Compound, Symmetry, Case, Functional, Remark, Result
4H-SiC, P63mc, "chlorine atom occupying a carbon lattice site (ClC), 4H, hex. C site, net charge +3, 1E+20 defects/cc, excl. free-carrier scattering, orientation avg.", HSE06 (partly with r2SCAN force constants) + T-matrix and Boltzmann transport, "the same calculation in r2SCAN missed its lab check on dopants that give free carriers; the defect's scattering is probably a little low; from a small supercell, whose images affect the defect strongly", lattice thermal conductivity at 300 K with a boundary scattering length of 20 nm 24.5 W/(m·K); lattice thermal conductivity at 300 K with a boundary scattering length of 100 nm 51.9 W/(m·K); lattice thermal conductivity at 300 K with a boundary scattering length of 1000 nm 106 W/(m·K)
cubic BAs, F-43m, "O on As's site, charge +1, O relaxed off the site, no free-carrier scattering, 1e20 defects/cm³", PBEsol (partly with r2SCAN force constants) + T-matrix and Boltzmann transport, "the same calculation in r2SCAN missed its lab check on dopants that give free carriers; from a small supercell, whose images affect the defect strongly", "κL (300 K, defect mass perturbation only) 228 W/(m·K); LTC at 300 K with the defect modelled solely by changes in interatomic force constants 95.7 W/(m·K)"
periclase (MgO), -, "germanium atom occupying a magnesium lattice site (GeMg), defect charge +2, carrier-phonon scattering not included", r2SCAN + T-matrix and Boltzmann transport, this method missed its lab check on dopants that give free carriers; the defect's scattering is probably a little low, "lattice thermal conductivity κL (300 K, 1e17 defects/cm³) 53.8 W/(m·K); κL at 300 K with 1 × 10¹⁸ defects/cm³ 53.6 W/(m·K); lattice thermal conductivity κl (300 K, 1e19 defects/cm³) 52.1 W/(m·K); lattice contribution to the thermal conductivity at 300 K with 1 × 10²⁰ defects per cm³ 42.3 W/(m·K); lattice thermal conductivity at 300 K for a defect concentration of 1 × 10²¹ cm⁻³ 22.0 W/(m·K)"
diamond-cubic Ge, -, "substitutional zirconium impurity (ZrGe), charge q = 0, with off-site relaxation of Zr, n_def = 1×10²⁰ cm⁻³", r2SCAN + T-matrix and Boltzmann transport, this method missed its lab check, lattice thermal conductivity at 300 K with a boundary scattering length of 20 nm 5.85 W/(m·K); lattice thermal conductivity at 300 K with a boundary scattering length of 100 nm 10.0 W/(m·K); lattice thermal conductivity at 300 K with a boundary scattering length of 1000 nm 15.6 W/(m·K)
ZB GaAs, -, "barium atom occupying a gallium lattice site (BaGa), Ba relaxes away from the ideal site, net defect charge -1, phonon scattering by carriers not included", PBEsol (partly with r2SCAN force constants) + T-matrix and Boltzmann transport, "the same calculation in r2SCAN missed its lab check on dopants that give free carriers; the defect's scattering is probably a little low; from a small supercell, whose images affect the defect strongly; rough, as an atom is too loosely held to be harmonic", "lattice thermal conductivity κL (300 K, 1e17 defects/cm³) 35.7 W/(m·K); κL at 300 K with 1 × 10¹⁸ defects/cm³ 34.2 W/(m·K); lattice thermal conductivity κl (300 K, 1e19 defects/cm³) 26.1 W/(m·K); lattice contribution to the thermal conductivity at 300 K with 1 × 10²⁰ defects per cm³ 11.5 W/(m·K); lattice thermal conductivity at 300 K for a defect concentration of 1 × 10²¹ cm⁻³ 2.98 W/(m·K)"
β-Si3N4, P63/m, "Li on Si's site, charge -3, no free-carrier scattering, 1e20 defects/cm³", r2SCAN + T-matrix and Boltzmann transport, this method missed its lab check on dopants that give free carriers; the defect's scattering is probably a little low; this method makes the pure crystal's conductivity far too high, in-plane (⊥ c) lattice thermal conductivity at 300 K 83.1 W/(m·K); κph(300 K) along c 152 W/(m·K)
monoclinic Ga2O3, -, "arsenic atom occupying a gallium lattice site (AsGa), neutral defect on the octahedrally coordinated Ga site, orientation-averaged", PBEsol (partly with r2SCAN force constants) + T-matrix and Boltzmann transport, the same calculation in r2SCAN missed its lab check, "lattice thermal conductivity κL (300 K, 1e17 defects/cm³) 17.0 W/(m·K); κL at 300 K with 1 × 10¹⁸ defects/cm³ 16.9 W/(m·K); lattice thermal conductivity κl (300 K, 1e19 defects/cm³) 16.8 W/(m·K); lattice contribution to the thermal conductivity at 300 K with 1 × 10²⁰ defects per cm³ 15.4 W/(m·K); lattice thermal conductivity at 300 K for a defect concentration of 1 × 10²¹ cm⁻³ 10.5 W/(m·K)"
sapphire (Al2O3), -, "hafnium atom occupying an aluminum lattice site (HfAl), neutral defect, S = 1/2, directionally averaged", r2SCAN + T-matrix and Boltzmann transport, this method missed its lab check; leaves out scattering by the defect's spin or reorientation; may not be converged in the phonon mesh, "lattice thermal conductivity κL (300 K, 1e17 defects/cm³) 39.5 W/(m·K); κL at 300 K with 1 × 10¹⁸ defects/cm³ 39.0 W/(m·K); lattice thermal conductivity κl (300 K, 1e19 defects/cm³) 36.3 W/(m·K); lattice contribution to the thermal conductivity at 300 K with 1 × 10²⁰ defects per cm³ 26.9 W/(m·K); lattice thermal conductivity at 300 K for a defect concentration of 1 × 10²¹ cm⁻³ 11.5 W/(m·K)"
ZnInGaO4, R3m, "platinum atom occupying a zinc lattice site (PtZn), ordered structure, charge state +2, 2 unpaired electrons, free-carrier scattering neglected, defect concentration 1 × 10²⁰ cm⁻³", r2SCAN + T-matrix and Boltzmann transport, "this method missed its lab check on dopants that give free carriers; the defect's scattering is probably a little low; leaves out scattering by the defect's spin or reorientation; the real, disordered material conducts heat much less well", in-plane (⊥ c) lattice thermal conductivity at 300 K 15.8 W/(m·K); κph(300 K) along c 12.3 W/(m·K)
BN, F-43m, "ruthenium atom occupying a boron lattice site (RuB), +1 charge state, 1 × 10²⁰ defects per cm³, excluding phonon scattering by free carriers", PBEsol (partly with r2SCAN force constants) + T-matrix and Boltzmann transport, "the same calculation in r2SCAN missed its lab check on dopants that give free carriers; the defect's scattering is probably a little low; from a small supercell, whose images affect the defect strongly", LTC at 300 K with the defect modelled solely by changes in interatomic force constants 453 W/(m·K)
cubic diamond (C), -, "substitutional yttrium impurity (YC), electrically neutral, paramagnetic with 1 unpaired e⁻", PBEsol (partly with r2SCAN force constants) + T-matrix and Boltzmann transport, "the same calculation in r2SCAN missed its lab check; leaves out scattering by the defect's spin or reorientation; from a small supercell, whose images affect the defect strongly; rough, as an atom is too loosely held to be harmonic; rough, as its distortion may be an artifact of one k-point", "lattice thermal conductivity κL (300 K, 1e17 defects/cm³) 2290 W/(m·K); κL at 300 K with 1 × 10¹⁸ defects/cm³ 2080 W/(m·K); lattice thermal conductivity κl (300 K, 1e19 defects/cm³) 1260 W/(m·K); lattice contribution to the thermal conductivity at 300 K with 1 × 10²⁰ defects per cm³ 328 W/(m·K)"
diamond cubic Si, -, "iron in an interstitial position (Fe_i), defect charge +1, spin moment 3 μB, concentration 1·10²⁰ cm⁻³, neglecting scattering by free electrons and holes", HSE06 (partly with r2SCAN force constants) + T-matrix and Boltzmann transport, "the same calculation in r2SCAN missed its lab check on dopants that give free carriers; leaves out scattering by the defect's spin or reorientation; rough, as its electronic state depends on the k-points", lattice thermal conductivity at 300 K with a boundary scattering length of 20 nm 13.4 W/(m·K); lattice thermal conductivity at 300 K with a boundary scattering length of 100 nm 25.3 W/(m·K); lattice thermal conductivity at 300 K with a boundary scattering length of 1000 nm 39.6 W/(m·K)
wurtzite GaN, P63mc, "potassium atom occupying a gallium lattice site (KGa), defects of charge -2, no scattering by free electrons or holes, mean over crystal directions", HSE06 (partly with r2SCAN force constants) + T-matrix and Boltzmann transport, the same calculation in r2SCAN missed its lab check on dopants that give free carriers; the defect's scattering is probably a little low, "lattice thermal conductivity κL (300 K, 1e17 defects/cm³) 238 W/(m·K); κL at 300 K with 1 × 10¹⁸ defects/cm³ 232 W/(m·K); lattice thermal conductivity κl (300 K, 1e19 defects/cm³) 193 W/(m·K); lattice contribution to the thermal conductivity at 300 K with 1 × 10²⁰ defects per cm³ 98.2 W/(m·K); lattice thermal conductivity at 300 K for a defect concentration of 1 × 10²¹ cm⁻³ 31.8 W/(m·K)"
zinc-blende InP, F-43m, "O on P's site, charge +1, no free-carrier scattering, 1e20 defects/cm³", PBEsol (partly with r2SCAN force constants) + T-matrix and Boltzmann transport, the same calculation in r2SCAN missed its lab check on dopants that give free carriers; the defect's scattering is probably a little low; the change in the bonds probably reaches beyond the atoms calculated, LTC at 300 K with the defect modelled solely by changes in interatomic force constants 34.0 W/(m·K)
wurtzite AlN, P63mc, "Ag on Al's site, charge -2, no free-carrier scattering, averaged over directions", r2SCAN + T-matrix and Boltzmann transport, this method missed its lab check on dopants that give free carriers; the defect's scattering is probably a little low, "lattice thermal conductivity κL (300 K, 1e17 defects/cm³) 342 W/(m·K); κL at 300 K with 1 × 10¹⁸ defects/cm³ 326 W/(m·K); lattice thermal conductivity κl (300 K, 1e19 defects/cm³) 262 W/(m·K); lattice contribution to the thermal conductivity at 300 K with 1 × 10²⁰ defects per cm³ 118 W/(m·K); lattice thermal conductivity at 300 K for a defect concentration of 1 × 10²¹ cm⁻³ 31.7 W/(m·K)"
rutile SnO2, P42/mnm, "aluminum atom occupying a tin lattice site (AlSn), defects of charge -1, no scattering by free electrons or holes, mean over crystal directions", HSE06 (partly with r2SCAN force constants) + T-matrix and Boltzmann transport, the same calculation in r2SCAN missed its lab check on dopants that give free carriers; the defect's scattering is probably a little low, "lattice thermal conductivity κL (300 K, 1e17 defects/cm³) 47.7 W/(m·K); κL at 300 K with 1 × 10¹⁸ defects/cm³ 47.6 W/(m·K); lattice thermal conductivity κl (300 K, 1e19 defects/cm³) 46.6 W/(m·K); lattice contribution to the thermal conductivity at 300 K with 1 × 10²⁰ defects per cm³ 39.4 W/(m·K); lattice thermal conductivity at 300 K for a defect concentration of 1 × 10²¹ cm⁻³ 20.8 W/(m·K)"